Relaxed structures from a DFT study of a vacancy of Zn in ZnSe (F-43m)

They can include metastable forms and reference structures, such as a clean host or a free molecule. Learned potentials proposed many of the starting structures, and made any amorphous part.

A periodic cell (Se128Zn127), relaxed in r2SCAN:
255
Lattice="-11.3332 11.3332 11.3332 11.3332 -11.3332 11.3332 11.3332 11.3332 -11.3332" pbc="T T T"
Zn 11.219 8.555 -8.555
Se 9.908 7.083 -7.083
Se 9.861 12.689 -7.078
Zn 11.332 5.679 -5.679
Zn 17 5.66 -5.659
Zn 8.488 8.501 -5.683
Zn 8.466 14.149 -5.654
Se 4.261 4.255 -4.255
Se 9.925 4.257 -4.257
Se 15.568 4.255 -4.254
Se 7.083 7.087 -4.25
Se 12.75 7.1 -4.267
Se 9.918 9.924 -4.272
Se 4.238 9.911 -4.237
Se 7.059 12.745 -4.237
Se 4.239 15.608 -4.231
Zn 5.78 2.902 -2.901
Zn 11.341 2.841 -2.841
Zn 16.985 2.839 -2.839
Zn 2.822 5.632 -2.814
Zn 8.527 5.695 -2.843
Zn 14.159 5.682 -2.845
Zn 5.66 8.489 -2.829
Zn 11.336 8.515 -2.85
Zn 2.829 11.331 -2.822
Zn 8.5 11.326 -2.842
Zn 5.656 14.177 -2.822
Zn 2.834 17.009 -2.784
Se 4.458 1.465 -1.465
Se 9.933 1.42 -1.42
Se 15.569 1.42 -1.42
Se 1.42 4.19 -1.415
Se 7.131 4.283 -1.412
Se 12.751 4.261 -1.421
Se 18.39 4.255 -1.416
Se 4.243 7.067 -1.413
Se 9.932 7.104 -1.417
Se 1.411 9.914 -1.407
Se 7.081 9.912 -1.419
Se 4.248 12.751 -1.411
Se 9.903 12.751 -1.418
Se 1.409 15.583 -1.409
Se 21.293 1.342 -1.342
Zn 2.886 2.703 -0.097
Zn 19.817 2.738 -0.102
Zn 5.766 0 0
Zn 11.344 0 0
Zn 16.987 0 0
Zn 8.531 2.847 -0.001
Zn 14.163 2.841 -0.002
Zn 0.038 5.644 -0.019
Zn 5.644 5.633 -0.002
Zn 11.343 5.68 -0.003
Zn 16.98 5.668 -0.007
Zn 2.836 8.498 -0.005
Zn 8.488 8.492 0
Zn 5.672 11.333 0
Zn 11.321 11.333 0
Zn 2.836 14.169 0.005
Zn 8.488 14.175 0
Zn 0.038 17.022 0.019
Se 1.516 0.861 0.861
Se 21.293 -1.342 1.342
Se 9.933 -1.42 1.42
Se 15.569 -1.42 1.42
Se 7.134 1.433 1.433
Se 12.751 1.422 1.422
Se 18.394 1.416 1.417
Se 4.205 4.181 1.388
Se 9.935 4.265 1.425
Se 15.57 4.261 1.426
Se 1.409 7.083 1.41
Se 7.067 7.063 1.412
Se 12.75 7.097 1.423
Se 4.248 9.915 1.411
Se 9.903 9.915 1.419
Se 1.411 12.752 1.408
Se 7.081 12.754 1.42
Se 4.243 15.599 1.413
Se 1.42 18.476 1.415
Se 4.458 -1.465 1.465
Zn 2.886 -0.097 2.703
Zn 19.817 -0.102 2.738
Zn 11.341 -2.841 2.842
Zn 16.985 -2.839 2.839
Zn 8.531 -0.001 2.847
Zn 14.163 -0.002 2.841
Zn 5.664 2.821 2.822
Zn 11.342 2.84 2.84
Zn 16.99 2.825 2.826
Zn 2.834 5.657 2.785
Zn 8.496 5.666 2.834
Zn 14.165 5.684 2.842
Zn -0.011 8.499 2.829
Zn 5.656 8.489 2.823
Zn 11.322 8.504 2.834
Zn 2.829 11.336 2.822
Zn 8.5 11.34 2.842
Zn 0.003 14.183 2.819
Zn 5.66 14.177 2.83
Zn 2.822 17.035 2.815
Zn 5.78 -2.902 2.902
Zn -0.355 3.091 3.092
Se 1.42 -1.415 4.19
Se 4.205 1.388 4.181
Se 1.419 4.228 4.229
Se 7.076 4.242 4.242
Se -1.428 7.073 4.241
Se 4.239 7.058 4.231
Se 1.416 9.91 4.236
Se 7.059 9.921 4.238
Se -1.401 12.75 4.229
Se 4.238 12.755 4.237
Se 1.417 15.601 4.233
Se 4.261 -4.255 4.255
Se 9.925 -4.257 4.257
Se 15.568 -4.255 4.255
Se 7.131 -1.412 4.284
Se 12.75 -1.421 4.262
Se 18.39 -1.417 4.256
Se 9.935 1.425 4.266
Se 15.57 1.426 4.261
Se 12.753 4.263 4.263
Se 18.404 4.251 4.251
Se 9.905 7.092 4.26
Se -4.266 9.921 4.27
Se 9.918 12.742 4.272
Se 7.083 15.579 4.251
Zn 2.822 -2.814 5.632
Zn 0.038 -0.019 5.644
Zn 5.644 -0.002 5.634
Zn 2.832 8.492 5.649
Zn -2.806 14.176 5.638
Zn 11.332 -5.679 5.679
Zn 17 -5.66 5.66
Zn 8.527 -2.843 5.695
Zn 14.159 -2.846 5.683
Zn 11.343 -0.003 5.68
Zn 16.98 -0.008 5.668
Zn 2.834 2.784 5.657
Zn 8.496 2.833 5.666
Zn 14.165 2.842 5.685
Zn -5.669 5.674 5.674
Zn -0.01 5.67 5.67
Zn 5.664 5.659 5.66
Zn 11.324 5.663 5.663
Zn -2.837 8.5 5.668
Zn 8.466 8.517 5.655
Zn -5.69 11.335 5.7
Zn 0.009 11.336 5.654
Zn 5.647 11.341 5.666
Zn 2.825 14.179 5.651
Zn 8.488 14.165 5.683
Se 9.908 -7.083 7.083
Se 7.083 -4.251 7.087
Se 12.75 -4.268 7.1
Se 4.243 -1.413 7.068
Se 9.932 -1.417 7.104
Se 1.409 1.41 7.083
Se 7.067 1.412 7.063
Se 12.75 1.423 7.097
Se -1.428 4.241 7.073
Se 4.239 4.231 7.059
Se 9.905 4.26 7.093
Se -4.257 7.091 7.092
Se 1.42 7.07 7.07
Se 7.071 7.082 7.083
Se 12.752 7.105 7.105
Se -1.399 9.909 7.068
Se 4.237 9.908 7.072
Se 9.861 9.977 7.079
Se -4.202 12.745 7.05
Se 7.057 12.75 7.078
Se 1.417 12.754 7.072
Se -7.128 9.945 7.153
Zn 10.978 8.242 8.242
Zn 8.488 -5.683 8.502
Zn 11.336 -2.85 8.515
Zn 5.66 -2.83 8.489
Zn 2.836 -0.005 8.498
Zn 8.488 0 8.492
Zn -0.011 2.829 8.499
Zn 5.656 2.823 8.489
Zn 11.322 2.834 8.505
Zn 2.832 5.649 8.492
Zn -2.837 5.667 8.5
Zn 8.466 5.655 8.517
Zn -5.67 8.512 8.512
Zn 0.009 8.494 8.494
Zn 5.657 8.508 8.508
Zn -2.802 11.334 8.487
Zn 2.83 11.335 8.493
Zn 11.219 -8.555 8.555
Zn -8.447 11.43 8.63
Zn 8.484 11.435 8.596
Se 9.918 -4.272 9.924
Se 4.238 -4.237 9.911
Se 1.411 -1.408 9.915
Se 7.081 -1.42 9.912
Se 4.248 1.411 9.915
Se 9.903 1.418 9.915
Se 1.416 4.236 9.911
Se 7.059 4.237 9.921
Se -4.266 4.27 9.922
Se -1.399 7.068 9.909
Se 4.237 7.072 9.908
Se -7.128 7.152 9.945
Se -4.199 9.9 9.9
Se 1.418 9.911 9.912
Se 7.061 9.917 9.917
Se 9.861 7.078 9.977
Se -9.817 10.472 10.472
Zn 2.829 -2.822 11.331
Zn 8.5 -2.842 11.326
Zn 5.672 0 11.333
Zn 11.321 0 11.333
Zn 2.829 2.822 11.336
Zn 8.5 2.842 11.34
Zn -5.69 5.7 11.335
Zn 0.009 5.654 11.336
Zn 5.647 5.666 11.341
Zn -2.802 8.486 11.334
Zn 2.83 8.492 11.335
Zn -8.447 8.63 11.43
Zn 8.484 8.595 11.436
Se 9.861 -7.079 12.689
Se 7.059 -4.237 12.746
Se 9.918 4.272 12.743
Se -4.202 7.05 12.746
Se 7.057 7.078 12.75
Se 4.248 -1.411 12.751
Se 9.903 -1.419 12.751
Se 1.411 1.408 12.752
Se 7.081 1.42 12.754
Se -1.401 4.229 12.75
Se 4.239 4.237 12.756
Se 1.417 7.072 12.755
Zn 8.466 -5.655 14.149
Zn 5.656 -2.823 14.178
Zn 2.836 0.005 14.169
Zn 8.488 0 14.175
Zn 0.003 2.818 14.184
Zn 5.66 2.83 14.178
Zn -2.806 5.638 14.176
Zn 2.826 5.651 14.179
Zn 8.488 5.683 14.165
Se 4.239 -4.231 15.608
Se 1.409 -1.41 15.584
Se 4.243 1.413 15.599
Se 1.417 4.233 15.601
Se 7.083 4.251 15.579
Zn 2.834 -2.784 17.009
Zn 0.038 0.019 17.023
Zn 2.822 2.814 17.035
Se 1.42 1.415 18.477

A periodic cell (Se128Zn127, charge -2), relaxed in r2SCAN:
255
Lattice="-11.3332 11.3332 11.3332 11.3332 -11.3332 11.3332 11.3332 11.3332 -11.3332" pbc="T T T"
Se 10 10 -10
Zn 11.255 8.567 -8.567
Zn 8.567 11.254 -8.567
Se 9.921 7.084 -7.085
Se 7.085 9.92 -7.085
Zn 5.659 5.659 -5.66
Zn 11.326 5.674 -5.675
Zn 8.498 8.497 -5.682
Zn 5.675 11.326 -5.675
Se 15.582 4.251 -4.251
Se 12.751 7.086 -4.255
Se 9.918 9.918 -4.259
Se 7.086 12.751 -4.255
Se 4.251 15.582 -4.251
Se 4.246 4.246 -4.246
Se 9.917 4.248 -4.249
Se 7.082 7.081 -4.249
Se 4.249 9.917 -4.249
Zn 5.638 2.812 -2.813
Zn 11.332 2.832 -2.832
Zn 17.015 2.835 -2.835
Zn 2.813 5.638 -2.813
Zn 8.494 5.662 -2.832
Zn 14.165 5.67 -2.84
Zn 5.662 8.493 -2.832
Zn 11.329 8.503 -2.845
Zn 2.832 11.331 -2.832
Zn 8.503 11.329 -2.845
Zn 5.67 14.165 -2.84
Zn 2.835 17.015 -2.835
Se 4.225 1.414 -1.415
Se 9.913 1.415 -1.416
Se 15.592 1.415 -1.415
Se 1.414 4.225 -1.415
Se 7.079 4.247 -1.418
Se 12.751 4.249 -1.417
Se 4.247 7.078 -1.418
Se 9.917 7.083 -1.419
Se 1.416 9.913 -1.416
Se 7.083 9.916 -1.419
Se 4.249 12.751 -1.417
Se 1.415 15.592 -1.415
Zn 5.624 0 0
Zn 11.333 0 0
Zn 17.042 0 0
Zn 8.488 2.83 0.004
Zn 14.178 2.83 -0.004
Zn 0 5.623 0
Zn 5.658 5.658 0.006
Zn 11.333 5.666 0
Zn 2.83 8.488 0.004
Zn 8.501 8.5 0.001
Zn 0 11.333 0
Zn 5.666 11.333 0
Zn 2.83 14.178 -0.004
Zn 0 17.042 0
Zn 2.766 2.765 0.078
Se 1.333 1.333 1.333
Se 4.225 -1.415 1.414
Se 9.913 -1.416 1.416
Se 15.592 -1.415 1.415
Se 7.074 1.415 1.415
Se 12.752 1.415 1.416
Se 18.44 1.414 1.414
Se -1.415 4.225 1.414
Se 4.248 4.248 1.412
Se 9.915 4.249 1.416
Se 15.587 4.247 1.418
Se 1.415 7.073 1.415
Se 7.084 7.084 1.416
Se 12.749 7.083 1.418
Se -1.416 9.913 1.416
Se 4.249 9.914 1.416
Se 9.917 9.917 1.419
Se 7.083 12.749 1.418
Se 1.416 12.752 1.416
Se -1.415 15.592 1.415
Se 4.247 15.587 1.418
Se 1.414 18.44 1.414
Zn 5.638 -2.813 2.813
Zn 11.332 -2.833 2.832
Zn 17.015 -2.836 2.835
Zn 8.488 0.003 2.83
Zn 14.178 -0.004 2.83
Zn 2.766 0.078 2.766
Zn 0.078 2.765 2.766
Zn 5.651 2.835 2.835
Zn 11.334 2.832 2.832
Zn 17.028 2.812 2.813
Zn -2.813 5.638 2.813
Zn 2.835 5.651 2.835
Zn 8.501 5.67 2.839
Zn 14.172 5.662 2.832
Zn 0.004 8.488 2.83
Zn 5.67 8.5 2.839
Zn 11.337 8.503 2.845
Zn -2.833 11.331 2.832
Zn 2.832 11.334 2.832
Zn 8.503 11.336 2.845
Zn -0.004 14.178 2.83
Zn 5.662 14.172 2.832
Zn -2.836 17.015 2.835
Zn 2.813 17.027 2.813
Se 4.246 -4.247 4.246
Se 9.917 -4.249 4.249
Se 1.414 -1.415 4.226
Se 7.079 -1.418 4.247
Se 12.751 -1.417 4.249
Se -1.415 1.414 4.226
Se 4.248 1.412 4.248
Se 9.915 1.416 4.249
Se 15.587 1.418 4.247
Se -4.246 4.246 4.246
Se 1.412 4.248 4.248
Se 12.749 4.248 4.249
Se -1.418 7.078 4.247
Se -4.249 9.917 4.249
Se 1.416 9.914 4.249
Se 4.249 12.749 4.249
Se -1.417 12.751 4.249
Se 1.418 15.587 4.247
Se 15.582 -4.252 4.251
Se 7.084 4.251 4.251
Se 4.251 7.083 4.251
Se 9.915 7.086 4.254
Se 7.086 9.915 4.254
Se -4.251 15.582 4.251
Zn 2.813 -2.813 5.638
Zn 0 0 5.624
Zn -2.813 2.812 5.638
Zn 5.659 -5.66 5.659
Zn 11.326 -5.675 5.675
Zn 8.494 -2.833 5.662
Zn 14.165 -2.84 5.67
Zn 5.658 0.006 5.658
Zn 11.333 0 5.666
Zn 2.835 2.835 5.651
Zn 8.501 2.839 5.67
Zn 14.172 2.832 5.662
Zn -5.66 5.659 5.659
Zn 0.006 5.658 5.658
Zn 5.673 5.673 5.673
Zn 11.34 5.674 5.675
Zn -2.832 8.493 5.662
Zn 2.839 8.5 5.67
Zn 8.52 8.52 5.694
Zn -5.675 11.326 5.675
Zn 0 11.333 5.666
Zn 5.675 11.339 5.675
Zn -2.84 14.165 5.67
Zn 2.832 14.172 5.662
Se 9.921 -7.085 7.085
Se 12.751 -4.255 7.086
Se 7.082 -4.25 7.082
Se 4.247 -1.418 7.079
Se 9.917 -1.419 7.083
Se 1.415 1.415 7.074
Se 7.084 1.415 7.084
Se 12.749 1.418 7.083
Se -1.418 4.247 7.079
Se 4.251 4.251 7.084
Se 9.915 4.254 7.086
Se -4.249 7.081 7.082
Se 1.416 7.084 7.084
Se 7.087 7.087 7.087
Se 12.745 7.084 7.085
Se -7.085 9.92 7.085
Se -1.419 9.916 7.084
Se 4.254 9.915 7.086
Se 9.918 9.918 7.107
Se 1.418 12.749 7.083
Se 7.085 12.745 7.085
Se -4.255 12.751 7.086
Zn 8.498 -5.682 8.498
Zn 5.662 -2.833 8.494
Zn 11.329 -2.845 8.503
Zn 2.83 0.003 8.488
Zn 8.501 0.001 8.501
Zn 0.004 2.83 8.488
Zn 5.67 2.839 8.501
Zn 11.337 2.845 8.503
Zn -2.832 5.662 8.494
Zn 2.839 5.67 8.501
Zn 8.52 5.694 8.52
Zn -5.682 8.497 8.498
Zn 0.001 8.5 8.501
Zn 5.694 8.52 8.52
Zn -2.845 11.329 8.503
Zn 2.845 11.336 8.503
Zn 11.255 -8.568 8.567
Zn 11.411 8.567 8.567
Zn -8.567 11.254 8.567
Zn 8.567 11.411 8.567
Se 7.085 -7.085 9.921
Se 9.918 -4.26 9.918
Se 4.249 -4.249 9.917
Se 1.416 -1.416 9.913
Se 7.083 -1.419 9.917
Se -1.416 1.415 9.914
Se 4.249 1.416 9.915
Se 9.917 1.419 9.917
Se -4.249 4.248 9.917
Se 1.416 4.249 9.915
Se 7.086 4.254 9.915
Se -7.085 7.084 9.921
Se -1.419 7.083 9.917
Se 4.254 7.086 9.915
Se 9.918 7.107 9.918
Se -4.26 9.918 9.918
Se 1.419 9.917 9.917
Se 7.107 9.918 9.919
Se 10 -10.001 10
Se -10 10 10
Zn 8.567 -8.568 11.255
Zn 5.675 -5.675 11.326
Zn 2.832 -2.833 11.332
Zn 8.503 -2.845 11.329
Zn 0 0 11.333
Zn 5.666 0 11.333
Zn -2.833 2.832 11.332
Zn 2.832 2.832 11.334
Zn 8.503 2.845 11.337
Zn -5.675 5.674 11.326
Zn 0 5.666 11.333
Zn 5.675 5.674 11.34
Zn -2.845 8.503 11.329
Zn 2.845 8.503 11.337
Zn -8.567 8.567 11.255
Zn 8.567 8.567 11.411
Se 7.083 1.418 12.749
Se 4.249 4.248 12.749
Se 1.418 7.083 12.749
Se 7.085 7.084 12.745
Se 7.086 -4.255 12.751
Se 4.249 -1.417 12.751
Se 1.416 1.415 12.753
Se -1.417 4.249 12.751
Se -4.255 7.086 12.751
Zn 5.67 -2.84 14.165
Zn 2.83 -0.004 14.178
Zn -0.004 2.83 14.178
Zn 5.662 2.832 14.172
Zn -2.84 5.67 14.165
Zn 2.832 5.662 14.172
Se 4.251 -4.252 15.582
Se 1.415 -1.416 15.592
Se -1.415 1.415 15.592
Se 4.247 1.418 15.587
Se 1.418 4.247 15.587
Se -4.251 4.251 15.582
Zn 2.835 -2.836 17.015
Zn 0 0 17.042
Zn -2.836 2.835 17.015
Zn 2.813 2.812 17.028
Se 1.414 1.414 18.44

A periodic cell (Se128Zn127), relaxed in HSEsol:
255
Lattice="-11.2665 11.2665 11.2665 11.2665 -11.2665 11.2665 11.2665 11.2665 -11.2665" pbc="T T T"
Zn 11.154 8.507 -8.507
Se 9.851 7.043 -7.043
Se 9.8 12.613 -7.034
Zn 11.265 5.646 -5.646
Zn 16.9 5.626 -5.626
Zn 8.439 8.452 -5.65
Zn 8.414 14.065 -5.619
Se 4.236 4.23 -4.23
Se 9.867 4.232 -4.232
Se 15.478 4.228 -4.228
Se 7.041 7.046 -4.226
Se 12.675 7.057 -4.241
Se 4.215 9.853 -4.213
Se 9.859 9.865 -4.246
Se 7.016 12.669 -4.211
Se 4.214 15.516 -4.206
Zn 5.745 2.884 -2.884
Zn 11.274 2.825 -2.825
Zn 16.887 2.821 -2.821
Zn 2.805 5.6 -2.799
Zn 14.076 5.648 -2.828
Zn 8.477 5.662 -2.826
Zn 5.627 8.439 -2.813
Zn 11.269 8.464 -2.832
Zn 2.813 11.264 -2.806
Zn 8.45 11.259 -2.824
Zn 5.622 14.094 -2.805
Zn 2.817 16.909 -2.769
Se 4.43 1.456 -1.456
Se 9.874 1.412 -1.411
Se 15.478 1.411 -1.411
Se 1.411 4.166 -1.408
Se 12.676 4.236 -1.412
Se 18.287 4.226 -1.406
Se 7.088 4.258 -1.403
Se 4.218 7.026 -1.405
Se 9.873 7.062 -1.408
Se 1.402 9.857 -1.4
Se 7.039 9.853 -1.411
Se 4.222 12.676 -1.402
Se 9.844 12.676 -1.41
Se 1.401 15.491 -1.401
Se 21.185 1.322 -1.322
Zn 2.866 2.689 -0.099
Zn 19.709 2.718 -0.1
Zn 5.73 0 0
Zn 11.277 0 0
Zn 16.889 0 0
Zn 8.481 2.83 -0.001
Zn 14.081 2.824 -0.001
Zn 0.036 5.612 -0.018
Zn 5.608 5.599 -0.001
Zn 11.276 5.646 -0.002
Zn 16.883 5.632 -0.008
Zn 2.819 8.448 -0.005
Zn 8.437 8.441 0.001
Zn 5.638 11.266 0
Zn 11.254 11.266 0
Zn 2.819 14.085 0.006
Zn 8.437 14.092 0
Zn 0.036 16.921 0.019
Se 1.504 0.846 0.846
Se 21.185 -1.322 1.322
Se 9.874 -1.412 1.412
Se 15.478 -1.411 1.411
Se 7.091 1.424 1.425
Se 12.677 1.413 1.413
Se 18.289 1.408 1.408
Se 4.177 4.155 1.38
Se 9.876 4.24 1.417
Se 15.479 4.235 1.417
Se 1.401 7.042 1.402
Se 7.024 7.021 1.403
Se 12.675 7.055 1.415
Se 4.222 9.857 1.402
Se 9.844 9.857 1.41
Se 1.402 12.676 1.4
Se 7.039 12.679 1.411
Se 4.218 15.507 1.405
Se 1.411 18.366 1.408
Se 4.43 -1.456 1.456
Zn 2.866 -0.099 2.689
Zn 19.709 -0.1 2.718
Zn 11.274 -2.825 2.825
Zn 16.887 -2.821 2.822
Zn 8.481 -0.001 2.83
Zn 14.081 -0.002 2.824
Zn 5.63 2.805 2.805
Zn 11.275 2.822 2.823
Zn 16.891 2.809 2.809
Zn 2.817 5.624 2.769
Zn 8.446 5.632 2.817
Zn 14.082 5.651 2.825
Zn -0.011 8.449 2.813
Zn 5.622 8.439 2.806
Zn 11.255 8.454 2.818
Zn 2.813 11.269 2.807
Zn 8.45 11.274 2.825
Zn 0.002 14.099 2.803
Zn 5.627 14.094 2.813
Zn 2.805 16.933 2.799
Zn 5.745 -2.884 2.884
Zn -0.357 3.076 3.076
Se 4.236 -4.23 4.231
Se 9.867 -4.232 4.233
Se 15.478 -4.228 4.229
Se 1.411 -1.408 4.167
Se 12.676 -1.413 4.236
Se 18.287 -1.407 4.227
Se 4.177 1.38 4.155
Se 9.876 1.416 4.241
Se 15.479 1.417 4.236
Se 1.411 4.206 4.207
Se 7.034 4.217 4.217
Se 12.679 4.237 4.237
Se 18.297 4.226 4.226
Se -1.42 7.031 4.216
Se 4.214 7.017 4.207
Se 9.847 7.051 4.236
Se -4.242 9.863 4.246
Se 1.408 9.852 4.212
Se 7.016 9.864 4.211
Se -1.393 12.674 4.205
Se 4.215 12.68 4.214
Se 9.859 12.668 4.246
Se 1.409 15.508 4.209
Se 7.041 15.487 4.226
Se 7.088 -1.403 4.258
Zn 11.265 -5.646 5.646
Zn 16.9 -5.626 5.626
Zn 2.805 -2.799 5.6
Zn 14.076 -2.828 5.648
Zn 0.036 -0.018 5.612
Zn 5.608 -0.001 5.599
Zn 11.276 -0.003 5.646
Zn 16.883 -0.008 5.632
Zn 2.817 2.769 5.624
Zn 8.446 2.817 5.633
Zn -5.635 5.64 5.64
Zn -0.009 5.638 5.638
Zn 5.631 5.626 5.627
Zn 11.257 5.628 5.629
Zn -2.821 8.449 5.634
Zn 2.816 8.442 5.616
Zn 8.414 8.468 5.62
Zn 0.009 11.269 5.621
Zn 5.616 11.274 5.635
Zn -2.79 14.093 5.605
Zn 2.81 14.095 5.619
Zn 8.477 -2.826 5.662
Zn 14.082 2.825 5.651
Zn -5.658 11.267 5.668
Zn 8.439 14.081 5.65
Se 9.851 -7.044 7.044
Se 7.041 -4.226 7.046
Se 4.218 -1.405 7.026
Se 1.401 1.401 7.042
Se 7.024 1.403 7.021
Se -1.42 4.216 7.031
Se 4.214 4.206 7.017
Se -4.233 7.05 7.05
Se 1.412 7.03 7.03
Se 7.03 7.041 7.041
Se 4.213 9.849 7.031
Se -1.391 9.85 7.026
Se 9.8 9.92 7.034
Se -4.179 12.67 7.009
Se 1.409 12.679 7.031
Se 7.02 12.673 7.04
Se 12.675 -4.242 7.058
Se 9.873 -1.408 7.062
Se 12.675 1.415 7.055
Se 9.847 4.235 7.051
Se 12.677 7.06 7.06
Se -7.089 9.887 7.112
Zn 10.91 8.191 8.191
Zn 5.627 -2.813 8.439
Zn 2.819 -0.006 8.448
Zn 8.437 0.001 8.441
Zn -0.011 2.812 8.449
Zn 5.622 2.805 8.439
Zn -2.821 5.634 8.45
Zn 2.816 5.616 8.442
Zn 0.008 8.444 8.444
Zn -2.786 11.268 8.437
Zn 2.814 11.268 8.443
Zn 11.154 -8.507 8.507
Zn 8.439 -5.65 8.452
Zn 11.269 -2.833 8.464
Zn 11.255 2.817 8.454
Zn 8.414 5.619 8.468
Zn -5.637 8.462 8.462
Zn 5.625 8.458 8.458
Zn 8.442 11.367 8.549
Zn -8.401 11.365 8.578
Se 4.213 7.031 9.85
Se -4.175 9.842 9.842
Se 4.215 -4.214 9.853
Se 9.859 -4.246 9.865
Se 1.402 -1.4 9.857
Se 7.039 -1.411 9.854
Se 4.222 1.402 9.857
Se 9.844 1.41 9.857
Se -4.242 4.246 9.864
Se 1.408 4.211 9.852
Se 7.016 4.211 9.864
Se -1.391 7.026 9.85
Se 9.8 7.034 9.92
Se -7.089 7.112 9.887
Se 1.41 9.853 9.854
Se 7.022 9.859 9.859
Se -9.762 10.42 10.421
Zn 2.813 -2.807 11.264
Zn 8.45 -2.824 11.259
Zn 5.638 0 11.267
Zn 11.254 0 11.267
Zn 2.813 2.807 11.269
Zn 8.45 2.824 11.274
Zn 0.009 5.621 11.269
Zn 5.616 5.635 11.275
Zn -5.658 5.668 11.268
Zn -2.786 8.437 11.268
Zn 2.814 8.443 11.268
Zn 8.442 8.549 11.367
Zn -8.401 8.578 11.366
Se 9.8 -7.034 12.613
Se 7.016 -4.211 12.67
Se 4.222 -1.402 12.676
Se 9.844 -1.41 12.677
Se 1.402 1.4 12.677
Se 7.039 1.411 12.68
Se -1.393 4.205 12.675
Se 4.215 4.214 12.68
Se 9.859 4.246 12.668
Se -4.179 7.008 12.67
Se 1.409 7.031 12.679
Se 7.02 7.04 12.673
Zn 8.414 -5.619 14.065
Zn 5.622 -2.805 14.094
Zn 2.819 0.005 14.085
Zn 8.437 -0.001 14.092
Zn 0.002 2.802 14.099
Zn 5.627 2.813 14.094
Zn -2.79 5.605 14.093
Zn 2.81 5.619 14.095
Zn 8.439 5.65 14.081
Se 4.214 -4.207 15.516
Se 1.401 -1.402 15.492
Se 4.218 1.405 15.507
Se 1.409 4.209 15.508
Se 7.041 4.226 15.487
Zn 2.817 -2.769 16.91
Zn 0.036 0.018 16.922
Zn 2.805 2.799 16.934
Se 1.411 1.408 18.367
